Calculated properties

At the WC level, rhombohedral RuCo2NiSi4 [#166] shows a N(E) within ~0.2 eV of EF of 0.390 states/eV per atom.